{"compound": "ZnBa₂O₂Br₂", "space_group": "#12", "method": "DFT-HSE06", "mean Br–neighbor distance (12 nearest neighbors) [angstrom]": 3.580}
{"compound": "AgLaBaS₃", "space_group": "#63", "system": "+3% uniaxial strain along [001]", "method": "MACE-MPA-0 (machine-learned potential)", "remark": "without LO-TO splitting", "ω_max(Γ) [1/cm]": 252}